Calculated properties

At the rev-vdW-DF2 level, Mo(NH$_2$)I$_3$ adsorbed on the Mo/N-terminated (001) surface of β-Mo$_2$N (remark: the program warned about an electronic state; close to its periodic image, so may depend on the cell's size; some starts fell apart, so it may be short-lived) shows a closest Mo(ads)–N(surf) contact of 2.13 Å, a shortest Mo-Mo bond length at the adsorbate/surface interface of 2.26 Å, a closest I(ads)–Mo(surf) contact of 2.85 Å, a closest N(ads)–Mo(surf) contact of 2.15 Å, a longest Mo-I bond length in the adsorbate of 3.08 Å and a length of the Mo–N bond in the adsorbed state of 2.17 Å.